According to PET-OMat-S (machine-learned potential), Ag2FeCuAs2O8 [P-4] (remark: doubtful: it relaxed to a cell whose proportions differ from the given one's by over 8%) has an elastic constant C44 of 15.35 GPa, a Poisson's ratio (Hill average) of 0.365, a longitudinal speed of sound in a polycrystal of 3.806 km/s, a transverse speed of sound in a polycrystal of 1.757 km/s and an elastic Debye temperature of 237.9 K. According to r²SCAN, TiV2CrN4 [P2/m] (remark: doubtful) has a density of states within about 0.4 eV of the Fermi level of 0.405 states/eV per atom, a spin polarisation near the Fermi level of 15.82 % and a largest spin moment on one atom of 2.485 μB. At the GGA-PBEsol level, LaYSi2O7 [C2/c] (33% unlike-species pairs, C2 ordering) shows a volume of 14 Å³/atom. According to r²SCAN, CdAuF5 [P-1] has a static dielectric constant of 6. At the SevenNet-0 (machine-learned potential) level, FeCoGa [I4mm] (remark: doubtful: it relaxed to a cell whose proportions differ from the given one's by over 8%; without LO-TO splitting) shows a highest zone-center phonon frequency of 241 cm-1. At the GGA-PBEsol level, LaNi3PtGa6 [Amm2] shows a formation energy of -0.6 eV/atom. At the MACE-MPA-0+D3(BJ) (machine-learned potential) level, SiH3Br [Cmc21] shows a volume of 17 Å³/atom. At the DFT-LDA level, ordered Zr0.5Ti0.5N [C2/m] shows a density of states within about 0.4 eV of the Fermi level of 0.394 states/eV per atom.